Computed values

CoFeSb4 (P2/m) by DFT (PBEsol) → lattice constant a 5.674 Å, lattice constant b 3.221 Å, lattice constant c 6.390 Å
BiSbTe (Pnma), Si substituting for Sb, 1 in 8 by DFT (r2SCAN) → lattice constant a 8.543 Å, lattice constant b 4.251 Å, lattice constant c 11.18 Å, mean distance from the doped site to its 3 nearest neighbours 2.682 Å, change in volume per atom -2.459 %
orthorhombic tungsten monoboride, C replacing B (CB), 1 out of 14 by DFT (r2SCAN) → lattice constant a 3.161 Å, lattice constant b 8.463 Å, lattice constant c 3.085 Å, mean distance from the doped site to its 2 nearest neighbours 1.806 Å, change in volume per atom -0.281 %
PdHfGe (P31m) by DFT (r2SCAN) → lattice constant a 6.760 Å, lattice constant c 3.832 Å
ordered Ga0.25Al0.75Sb (Amm2), As replacing Sb (AsSb) (next to 4 Al), 1 out of 16 by DFT (r2SCAN) → lattice constant a 4.345 Å, lattice constant b 8.682 Å, lattice constant c 12.27 Å, mean distance from the doped site to its 4 nearest neighbours 2.509 Å, change in volume per atom -1.594 %
barium metatantalate (C2/m) by hybrid DFT (HSE06) → lattice constant a 9.992 Å, lattice constant b 3.902 Å, lattice constant c 7.880 Å
AlCu5Pt4 (P-1), Cd replacing Cu (CdCu) (next to 2 Al, 6 Cu and 4 Pt), 1 out of 15 by DFT (r2SCAN) → lattice constant a 4.432 Å, lattice constant b 5.310 Å, lattice constant c 6.188 Å, mean distance from the doped site to its 12 nearest neighbours 2.725 Å, change in volume per atom 1.786 %
PtCu3 (Pm-3m), Pb substituting for Pt, 1 in 8 by DFT (r2SCAN) → lattice constant a 3.709 Å, mean distance from the doped site to its 12 nearest neighbours 2.694 Å, change in volume per atom 2.107 %
Ni3Pd4Fe (C2/m) by DFT (PBEsol) → lattice constant a 8.116 Å, lattice constant b 3.769 Å, lattice constant c 7.532 Å
GaFe6Ge (P4/mmm), Si replacing Ge (SiGe), 1 out of 4 by DFT (r2SCAN) → lattice constant a 3.640 Å, lattice constant c 7.275 Å, mean distance from the doped site to its 12 nearest neighbours 2.551 Å, change in volume per atom -0.675 %
ZnCd2SSe2 (Pm) by DFT (r2SCAN) → lattice constant a 7.219 Å, lattice constant b 4.129 Å, lattice constant c 10.22 Å
YbCrO3 (Pnma), S substituting for O (5-fold site), 1 in 24 by DFT (PBEsol) → lattice constant a 5.561 Å, lattice constant b 7.459 Å, lattice constant c 5.163 Å, mean distance from the doped site to its 2 nearest neighbours 2.184 Å, change in volume per atom 2.937 %